Simulation summary

HfZr5Ru4 (space group P4/mmm)
functional: TPSS
formation enthalpy: -0.52 eV per atom

La2AlSi (space group P21/m, monoclinic)
functional: TM
remark: doubtful: it includes the strain energy of another functional's geometry
formation enthalpy: -0.62 eV per atom

Ca5LaN4 (space group C2/m)
functional: DFT (LDA)
formation enthalpy: -1.09 eV per atom

YScSe2 (space group P-3m1, trigonal)
functional: PET-OMat-S (machine-learned potential)
formation enthalpy: -1.66 eV per atom